DFT results

[r²SCAN+U] potassium manganate(VI) (Pnma, #62): mean electron mass = 4.40 electron masses
[DFT-HSE06] Cu2Ba2P2Te2O13 (C2/c, #15): sizes of the largest moments within atomic spheres (Cu) = 0.77 μB
[r²SCAN+rVV10] ScCeI4 (P2/m, #10): site moments (Ce) = 1.49 μB, site moments (Sc) = 0.69 μB
[DFT-HSE06] HgCs6Cl8 (R-3, #148): computed band gap = 4.40 eV
[r²SCAN+rVV10 shifted to the HSE06 gap] K2CsBP2 (C2/c, #15): refractive index at 589 nm (at 42° from c) = 2.05, refractive index at 589 nm (along b) = 2.06, refractive index at 589 nm (at 22° from a) = 3.00
[DFT-r2SCAN] Pd2CuRb3F9 (C2/m, #12): hole mass (at 2° from [10−1]) = 0.76 m_e, hole mass (along b) = 2.0 m_e, hole mass (at 18° from [101]) = 2.5 m_e
[DFT-r2SCAN] SmLiGe (P-62m, #189): energy of formation = -0.80 eV per atom
[r²SCAN+rVV10] Y2TeS2 (P-3m1): bulk modulus = 68 GPa
[DFT-r2SCAN] Cu2TlO2 (Imma, #74): electron density of states mass = 2.8 m_e, effective density of conduction states at 300 K = 1.2e+20 per cm³, distance to the next conduction band of its spin = 0.13 eV, hole mass = 2.9 m_e, hole density of states mass = 4.3 m_e, effective density of valence states at 300 K = 2.2e+20 per cm³
[r²SCAN+rVV10] SrH4S3O12 (P-1, #2): effective density of valence states at 300 K = 1.9e+21 per cm³, distance to the next valence band = 0.05 eV
[r²SCAN+rVV10 shifted to the HSE06 gap] iodine trichloride (P-1, #2): computed onset above band gap = 0.60 eV, onset of direct absorption at 10 per μm = 3.74 eV, direct absorption at 589 nm = 0.00 per μm, efficiency of an ideal solar cell 0.5 μm thick by direct absorption = 3.9 %
[DFT-r2SCAN] RuPS (P2_1/c, #14): computed least direct gap slope with log volume = -1.83 eV, hydrostatic bulk modulus = 184 GPa
[r²SCAN+rVV10] AgC2N2H4S (P-1, #2): mean electron mass = 1.10 electron masses
[r²SCAN+rVV10] CsAuTe (Pmma): electron mass (along a) = 0.18 m_e, electron mass (along b) = 0.62 m_e, electron mass (along c) = 0.79 m_e
[DFT-r2SCAN] Sn4Ir2La (Pnma, #62): electrons per atom (filled shells, Sn 5s) = 1.4, band centre from the Fermi level (filled shells, Sn 5s) = -7.82 eV, electrons per atom (filled shells, Sn 5p) = 2.5, band centre from the Fermi level (filled shells, Sn 5p) = -3.58 eV
[DFT-r2SCAN] Fe4MnB2P (I4/mcm, #140): electrons per atom (filled shells, Mn 3d) = 5.8, band centre from the Fermi level (filled shells, Mn 3d) = -2.76 eV, electrons per atom (filled shells, Fe 3d) = 6.8, band centre from the Fermi level (filled shells, Fe 3d) = -2.93 eV, electrons per atom (filled shells, B 2p) = 2.8, band centre from the Fermi level (filled shells, B 2p) = -5.02 eV
[DFT-r2SCAN] Ga3Ir2Co (P4/mmm, #123): mean Bader basin volume (Co) = 12.0 Å³, mean Bader basin volume (Ir) = 18.0 Å³, mean Bader basin volume (Ga) = 10.4 Å³
[DFT-r2SCAN] GaCu4Ca (Cmmm, #65): states at the Fermi level = 0.41 per eV per atom
[DFT-r2SCAN] Hf2TiNi2Pd2As4 (Pm): mean Bader basin volume (Hf) = 13.3 Å³, mean Bader basin volume (Ti) = 10.6 Å³, mean Bader basin volume (Ni) = 12.4 Å³, mean Bader basin volume (Pd) = 18.2 Å³, mean Bader basin volume (As) = 20.5 Å³
[DFT-r2SCAN] IrNi2La (R-3m, #166): permittivity at 633 nm (ε1) = -3.1, permittivity at 633 nm (ε2) = 23
[DFT-r2SCAN] Ga3MnLa (I-4m2, #119): states at the Fermi level per eV per atom of its element (La 5d) = 0.55, states at the Fermi level per eV per atom of its element (La 4f) = 0.079, states at the Fermi level per eV per atom of its element (Mn 3d) = 0.42, states at the Fermi level per eV per atom of its element (Ga 4s) = 0.035, states at the Fermi level per eV per atom of its element (Ga 4p) = 0.19
[DFT-r2SCAN] Au2BaSi (Pm, #6): interband ε2 (0.5 eV) = 23, interband ε2 (0.75 eV) = 16, interband ε2 (1 eV) = 18, interband ε2 (1.25 eV) = 19, interband ε2 (1.5 eV) = 16, interband ε2 (2 eV) = 15
[DFT-r2SCAN] Mg3Pd5 (Pbam): mean Bader charge (Mg) = 1.59 e, mean Bader charge (Pd) = -0.96 e
[DFT-r2SCAN] GaPt7Ca2As3 (I-4m2, #119): permittivity at 633 nm (ε1) = -2.0, permittivity at 633 nm (ε2) = 22